DFT results

Calculations on Mg4WTe3O16 (C2, monoclinic) ((001) in-plane biaxial strain of -1%) with r2SCAN meta-GGA yield a strain energy of 2.210 meV/atom and a mean in-plane stress σ_∥ (positive = tensile) of -2.946 GPa. Calculations on Mg3Hg3Se2Te4 (P3m1, trigonal) with r2SCAN meta-GGA yield a B_0 of 41 GPa. With DFT (PBEsol), we obtain for Co3NiCu2 (P4mm, tetragonal) ((001) in-plane biaxial strain of -0.5%) a volume per atom of 10.7 Å³ per atom. With r2SCAN meta-GGA, we obtain for RuIn3 (P42/mnm, tetragonal) (uniaxially strained by -2.4% along [100], zero transverse strain) (remark: doubtful: the k-points may have missed a band edge, or a crossing of bands) a theoretical energy band gap of 0.34 eV. Calculations on Pt3In2 (P63/mmc, hexagonal) (-2% [1-100] uniaxial strain) with DFT (PBEsol) yield a strain energy of 5.425 meV/atom and a longitudinal stress in uniaxial tension (+) or compression (−) of -4.745 GPa. With r²SCAN+SOC, we obtain for Pt2In (P63/mmc) (at 5 GPa) a density of states within about 0.2 eV of the Fermi energy of 0.282 states/eV per atom. With PET-MAD-S 1.6 (machine-learned potential), we obtain for TlPtBiO6 (P312) (+0.8% biaxial strain in the (10-10) plane) a volume per atom of 13.3 Å³ per atom. Calculations on CsPbInCl6 (P312) (-1.5% biaxial strain in the (0001) plane) with DFT (PBEsol) yield a strain energy of 1.315 meV/atom and a mean in-plane stress σ_∥ (positive = tensile) of -0.373 GPa. With rev-vdW-DF2, we obtain for Ba3Ag2P4 (C2/m) a volume per atom of 25.7 Å³ per atom. Calculations on Cd5ZnS2Te4 (P3m1) with DFT (PBEsol) yield a VRH shear modulus G of 15.79 GPa, a polycrystalline Young's modulus (Hill) of 42.64 GPa, a single-crystal elastic constant C11 of 71.99 GPa, a single-crystal elastic constant C12 of 35.09 GPa, a single-crystal elastic constant C13 of 32.68 GPa and a single-crystal elastic constant C33 of 81.88 GPa. Calculations on CoZrNi2Si4 (Pmm2, orthorhombic) (at the lattice parameters of CoPtNi2Si4) with OFR2 yield a density of states within about 0.2 eV of the Fermi energy of 0.491 states/eV per atom. With HSE06 hybrid DFT, we obtain for Ni3P2 (P-4m2) (+2% uniaxial strain along [100]) a theoretical energy band gap of 0.00 eV.